Computed values

| formula | space group | functional | result |
|---|---|---|---|
| Bi2 La1 Li1 | P4/nmm, No. 129 | r²SCAN+rVV10 | bismuth 6p band centre (filled states only, Fermi level at zero) -1.81 eV |
| Br4 Cr1 Tl2 | I4/mmm, No. 139 | r²SCAN+U+rVV10 | bromine 4p band centre (filled states only, Fermi level at zero) -3.85 eV |
| Cu3 S3 Tl1 | Pm-3n, No. 223 | r2SCAN | sulfur 3p band centre (filled states only, Fermi level at zero) -3.54 eV |
| La6Bi2As3Te | C2/m | r²SCAN+rVV10 | bismuth 6p band centre (filled states only, Fermi level at zero) -1.89 eV; 4s-projected electron count per As site in the occupied bands 1.5; arsenic 4s band centre (filled states only, Fermi level at zero) -10.37 eV; 4p-projected electron count per As site in the occupied bands 3.8; arsenic 4p band centre (filled states only, Fermi level at zero) -2.44 eV; 5s-projected electron count per Te site in the occupied bands 1.6 |
| Y6BiSb2As3 | C2/m | r²SCAN+rVV10 | arsenic 4p band centre (filled states only, Fermi level at zero) -2.60 eV |
| SbTeSe | C2/m | r²SCAN+rVV10 | tellurium 5p band centre (filled states only, Fermi level at zero) -2.61 eV; 4p-projected electron count per Se site in the occupied bands 4.4; selenium 4p band centre (filled states only, Fermi level at zero) -2.69 eV |
| Rh1 S8 Sn4 | R-3m, No. 166 | r2SCAN | sulfur 3p band centre (filled states only, Fermi level at zero) -3.95 eV |
| Fe1 Rb1 S3 Zr1 | Cmcm, No. 63 | r2SCAN | sulfur 3p band centre (filled states only, Fermi level at zero) -4.09 eV |
| As3 Cu2 P1 Si2 | C2, No. 5 | r2SCAN | arsenic 4p band centre (filled states only, Fermi level at zero) -3.31 eV; 3p-projected electron count per P site in the occupied bands 3.8; phosphorus 3p band centre (filled states only, Fermi level at zero) -3.65 eV |
| C1 Co1 Si2 V1 Y2 | Cm, No. 8 | r2SCAN | silicon 3p band centre (filled states only, Fermi level at zero) -3.07 eV; 2p-projected electron count per C site in the occupied bands 3.3; carbon 2p band centre (filled states only, Fermi level at zero) -3.41 eV |
| C3 Hf2 Nb4 S3 | C2/c, No. 15 | r2SCAN | sulfur 3p band centre (filled states only, Fermi level at zero) -5.58 eV |
| Sc5GeS5 | C2/m | r2SCAN | sulfur 3p band centre (filled states only, Fermi level at zero) -4.36 eV |
| PdAlTe2 | R3m | r²SCAN+rVV10 | tellurium 5p band centre (filled states only, Fermi level at zero) -2.89 eV |
| As1 Se2 Sn3 | C2/c, No. 15 | r²SCAN+rVV10 | arsenic 4p band centre (filled states only, Fermi level at zero) -3.18 eV; 4p-projected electron count per Se site in the occupied bands 4.5; selenium 4p band centre (filled states only, Fermi level at zero) -3.41 eV |
| Bi1 In2 Sb1 Te4 | P2/m, No. 10 | r²SCAN+rVV10 | tellurium 5s band centre (filled states only, Fermi level at zero) -11.76 eV; 5p-projected electron count per Te site in the occupied bands 4.3; tellurium 5p band centre (filled states only, Fermi level at zero) -3.40 eV |
| Ag1 Ge1 Te2 | Pmn21, No. 31 | r²SCAN+rVV10 | tellurium 5s band centre (filled states only, Fermi level at zero) -11.32 eV; 5p-projected electron count per Te site in the occupied bands 4.3; tellurium 5p band centre (filled states only, Fermi level at zero) -2.79 eV |